Calculated properties

hexagonal MnV2S3 (manganese vanadium sulfide) (space group P63/mcm, #193), neutral vacant manganese site (Va_Mn), in the manganese-rich limit by r²SCAN → defect formation energy 1.37 eV
tetragonal LiEuN (lithium europium nitride) (space group P42/mmc, #131), neutral vacant nitrogen site (Va_N), in the nitrogen-rich limit by r²SCAN → defect formation energy 2.69 eV
rhombohedral Ag7Nb8O24 (silver niobium oxide) (space group R3, #146), neutral vacant oxygen site (Va_O), in the oxygen-rich limit by r²SCAN → defect formation energy 0.28 eV
K8Sr8PbSn7HCl38F (space group P1), neutral Sn vacancy, Sn-rich by r²SCAN+rVV10 → defect formation energy 0.02 eV
cubic Pb3Ru3O11 (lead ruthenium oxide) (space group Pn-3, #201), neutral vacant oxygen site (Va_O), in the oxygen-rich limit by r²SCAN → defect formation energy 0.00 eV
Cs2CuMnSe2S2 (space group Fdd2), neutral Cu vacancy, Cu-rich by r²SCAN → defect formation energy 1.76 eV
Ag2Hg4Cd2In2TeS9 (space group C2), neutral Ag vacancy, Ag-rich by r²SCAN+rVV10 → defect formation energy 1.12 eV
rhombohedral YGaSe2 (yttrium gallium selenide) (space group R-3m, #166), neutral vacant selenium site (Va_Se), in the selenium-rich limit by r²SCAN+rVV10 → defect formation energy 3.90 eV